PBE0-D3(BJ)//ωB97X-D3(BJ) predicts that the gas-phase ion-pair formation e⁻ + SiCl3(OCH2CF3) → SiCl3⁻ + OCH2CF3⁺ (rearranged) + e⁻ (remark: not checked against measurements) has a thermodynamic energy threshold E_thr at 0 K of 9.87 eV.
PBE0-D3(BJ)//ωB97X-D3(BJ) gives the gas-phase dissociative ionization e⁻ + SeCl(OEt) → Se(OEt) + Cl⁺ + 2 e⁻ (remark: not checked against measurements) a thermodynamic energy threshold E_thr at 0 K of 15.66 eV.
PBE0-D3(BJ)//ωB97X-D3(BJ) predicts that the gas-phase dissociative ionization e⁻ + GaMeF → GaF⁺ + CH3 + 2 e⁻ (remark: not checked against measurements) has a thermodynamic energy threshold E_thr at 0 K of 11.27 eV.
PBE0-D3(BJ)//ωB97X-D3(BJ) predicts that dissociative electron ionisation of an isolated TiCl2Br molecule into TiClBr⁺, atomic chlorine and 2 outgoing electrons (remark: not checked against measurements) has a thermodynamic energy threshold E_thr at 0 K of 12.45 eV.
CCSD(T)//ωB97X-D3(BJ) gives the electron-impact fragmentation of AgCl(CO) gas into the anion AgCl⁻ and the cation CO⁺ (remark: not checked against measurements) a thermodynamic energy threshold E_thr at 0 K of 13.57 eV.
B2GP-PLYP-D3(BJ)//ωB97X-D3(BJ) predicts that the SeCl⁻ + NH2 channel of dissociative attachment to SeCl(NH2) in the gas phase (remark: not checked against measurements) has a thermodynamic energy threshold E_thr at 0 K of 0.17 eV.
CCSD(T)//ωB97X-D3(BJ) predicts that the gas-phase ion-pair formation e⁻ + InHMeCl → InMeCl⁺ + H⁻ + e⁻ (remark: not checked against measurements) has a thermodynamic energy threshold E_thr at 0 K of 9.14 eV.
PBE0-D3(BJ)//ωB97X-D3(BJ) predicts that the gas-phase ion-pair process e + N2H2 → NH⁺ + NH⁻ + e (parent molecule: diazene) (remark: not checked against measurements; a ground state's spin is unsure) has a thermodynamic energy threshold E_thr at 0 K of 18.54 eV.
CCSD(T)//ωB97X-D3(BJ) predicts that dissociative electron ionisation of an isolated CF2I molecule into CF2⁺, atomic iodine and 2 outgoing electrons (remark: not checked against measurements) has a thermodynamic energy threshold E_thr at 0 K of 12.08 eV.
CCSD(T)//ωB97X-D3(BJ) predicts that the gas-phase dissociative electron attachment e⁻ + TeH(vinyl) → TeH + C2H3⁻ (remark: not checked against measurements) has a thermodynamic energy threshold E_thr at 0 K of 1.89 eV.
B2GP-PLYP-D3(BJ)//ωB97X-D3(BJ) gives the gas-phase dissociative electron attachment e⁻ + HNiPr2 → (CH3)2CHNHCH(CH2)CH3⁻ + H (parent molecule: diisopropylamine) (remark: not checked against measurements) a thermodynamic energy threshold E_thr at 0 K of 3.95 eV.
PBE0-D3(BJ)//ωB97X-D3(BJ) gives the dissociative (e,2e) ionization of gas-phase MoCl(CO)3 to CO⁺ and neutral MoCl(CO)2 (remark: not checked against measurements; a ground state's spin is unsure) a thermodynamic energy threshold E_thr at 0 K of 15.97 eV.
B2GP-PLYP-D3(BJ)//ωB97X-D3(BJ) gives the Se(CF3)⁻ + CF3 channel of dissociative attachment to Se(CF3)2 in the gas phase (remark: not checked against measurements) a thermodynamic energy threshold E_thr at 0 K of -0.32 eV.
r2SCAN-D4//ωB97X-D3(BJ) gives the gas-phase ion-pair formation e⁻ + BF3(NHMe2) → BF3⁻ + HNMe2⁺ + e⁻ (remark: not checked against measurements) a thermodynamic energy threshold E_thr at 0 K of 9.54 eV.
ωB97M-V//ωB97X-D3(BJ) predicts that the gas-phase dissociative ionization e⁻ + Ru(CO) → Ru + CO⁺ + 2 e⁻ (remark: not checked against measurements; an atom's spin-orbit lowering may be too small) has a thermodynamic energy threshold E_thr at 0 K of 16.12 eV.
ωB97M-V//ωB97X-D3(BJ) predicts that the gas-phase dissociative electron attachment e⁻ + SiCl(NH2)3 → SiCl(NH2)2⁻ + NH2 (remark: not checked against measurements) has a thermodynamic energy threshold E_thr at 0 K of 3.17 eV.